Formula	Space group	Case	Theory	Remark	log10 of the vacancy-to-host-atom ratio at which half of the chlorine is trapped at 100 °C	log10 of the vacancy-to-host-atom ratio at which half of the chlorine is trapped at 400 °C	log10 of the vacancy-to-host-atom ratio at which half of the chlorine is trapped at 800 °C
orthorhombic TiSi2	Fddd	Cl bound to the Ti vacancy	r2SCAN+rVV10 on rescaled r2SCAN geometries	not checked against measurements	-37.4	-21.1	-13.5
Pt	Fm-3m	Cl trapped at a vacancy	RPBE on rescaled r2SCAN geometries	not checked against measurements; run without spin, though r2SCAN would give the crystal moments; the small cell strains the interstitial, raising its energy	-42.4	-24.2	-15.7
cubic Al3Sc	Pm-3m	Cl bound to the Sc vacancy	r2SCAN meta-GGA	not checked against measurements	-33.9	-18.6	-11.5
AuAl2	Fm-3m	Cl trapped at a vacancy of Al	PBEsol on rescaled r2SCAN geometries	not checked against measurements	-31.6	-17.3	-10.6
tetragonal Ru2Al3	I4/mmm	Cl bound to the Al vacancy, the lowest of the inequivalent Al sites	r2SCAN+rVV10 on rescaled r2SCAN geometries	not checked against measurements	-63.9	-35.7	-22.6